Computed values

| formula | space group | case | functional | remark | result |
|---|---|---|---|---|---|
| monoclinic TaTeSe | P21/m, monoclinic | - | r²SCAN+rVV10 | - | orbital-resolved DOS at E_F for Ta 5d (eV⁻¹ per Ta atom) 1.09; orbital-resolved DOS at E_F for Te 5s (eV⁻¹ per Te atom) 0.010; orbital-resolved DOS at E_F for Te 5p (eV⁻¹ per Te atom) 0.20; orbital-resolved DOS at E_F for Se 4p (eV⁻¹ per Se atom) 0.21 |
| tetragonal ScHfCoRu | P4mm, tetragonal | - | r2SCAN | metallic, and in good metals electrons carry most of the heat | B/G 1.75; speed of sound (longitudinal) 5.15 km/s; S-wave velocity V_S 2.93 km/s; v_m 3.26 km/s; T_Debye 383 K; lower limit of lattice thermal conductivity 0.96 W/(m·K) |
| C16H14N2O2S | P-1 | - | r²SCAN+rVV10 | - | sulfur electric field gradient (V_zz) -23.2 ×10²¹ V/m²; asymmetry parameter η of the S EFG tensor 0.81; S quadrupolar coupling magnitude 38.8 MHz; highest NQR transition frequency for S 21.4 MHz |
| Ca3O2(SO4) | Cmc21 | - | r²SCAN shifted to the HSE06 gap | - | refractive index n_a at 589 nm 1.70; refractive index n_b at 589 nm 1.67; refractive index at 589 nm for light polarized along c 1.72 |
| orthorhombic AlGeTe3 | Cmc21, orthorhombic | - | r²SCAN+rVV10 | - | (ρλ)_max (worst transport axis) 79.3 ×10⁻¹⁶ Ω m² |
| LaSF | P63/mmc | - | r2SCAN | - | valence-band separation E_v1 − E_v2 0.00 eV |
| Ag3Ti3S8 | R-3m | - | r2SCAN | - | real part of the dielectric function at 633 nm 5.4; ε_2 at 633 nm 9.5 |
| orthorhombic Ca3Mg4Zn4 | Immm, orthorhombic | - | r2SCAN | - | ω_p 4.92 eV; root-mean-square Fermi velocity 6.14 ×10⁵ m/s; interconnect figure of merit ρλ 13.6 ×10⁻¹⁶ Ω m²; minimum plasma frequency 3.96 eV; max. plasma freq. 5.54 eV; ρ × λ (best axis) 11.2 ×10⁻¹⁶ Ω m² |
| Rb3ScPu2Te6 | C2/m | - | HSE06 | - | computed band gap 1.84 eV |
| rhombohedral YAg6F12 | R-3, rhombohedral | - | r2SCAN | - | silver electric field gradient (V_zz) 6.64 ×10²¹ V/m²; asymmetry parameter η of the Ag EFG tensor 0.51; yttrium electric field gradient (V_zz) 4.04 ×10²¹ V/m²; asymmetry parameter η of the Y EFG tensor 0.00 |
| tetragonal LuCuOS | P4/nmm, tetragonal | - | r2SCAN | - | electron effective mass 0.32 m_e |
| tetragonal TaMnRu2 | P4/mmm, tetragonal | 99Ru nuclear gamma resonance (NGR) spectrum | r2SCAN | - | δ_IS (Ru, rel. to Ru metal) -0.11 mm/s; electric quadrupole interaction parameter eQV_zz for ruthenium -0.33 mm/s; ruthenium electric field gradient (V_zz) -4.23 ×10²¹ V/m²; asymmetry parameter η of the Ru EFG tensor 0.56 |
| rhombohedral Eu2SeI2 | R-3m, rhombohedral | - | r²SCAN+rVV10 | - | cell volume per atom 36.4 Å³ per atom |
| orthorhombic ScPt2Ge | Cmcm, orthorhombic | - | r2SCAN | - | ε″ (interband, 0.5 eV) 9.5; ε″ (interband, 0.75 eV) 13; ε″ (interband, 1 eV) 20; ε″ (interband, 1.25 eV) 15; ε″ (interband, 1.5 eV) 16; ε″ (interband, 2 eV) 21 |
| monoclinic C7H4Cl2O | P21/c, monoclinic | - | r²SCAN+rVV10 | - | closest C–H contact distance 1.08 angstrom; closest C–O contact distance 1.22 angstrom; first-neighbor distance r(C–C) 1.38 angstrom; closest C–Cl contact distance 1.73 angstrom |
| hexagonal Sc2C | P63/mmc, hexagonal | - | r2SCAN | - | absorption cross section per particle volume (C_abs/V) for a small sphere immersed in water, 400 to 700 nm 15 μm²/μm³; absorption cross section per particle volume (C_abs/V) for a small sphere immersed in water, 700 to 1350 nm 5.9 μm²/μm³ |